At the r2SCAN level, Rb2Na2HgP2 (space group R-3m) shows a m$_e$* of 0.30 m0.
According to PBEsol, Mg2Cd3ZnO6 (space group C2) has a m$_e$* of 0.26 m0.